collision-limit rate theory on PBE0-D3(BJ)//ωB97X-D3(BJ) gives the gas-phase protolysis ScCp2Cl + HI → ScCp2I + HCl (remark: the same calculation in ωB97M-V missed its lab check on rates; no saddle was found, and the real rate may be far lower) a log10 of an upper limit on the rate constant (cm³ molecule⁻¹ s⁻¹) at 100 °C in the high-pressure limit of -9.9, a log10 of an upper limit on the rate constant (cm³ molecule⁻¹ s⁻¹) at 200 °C in the high-pressure limit of -9.9, a log10 of an upper limit on the rate constant (cm³ molecule⁻¹ s⁻¹) at 300 °C in the high-pressure limit of -9.8 and a log10 of an upper limit on the rate constant (cm³ molecule⁻¹ s⁻¹) at 400 °C in the high-pressure limit of -9.8.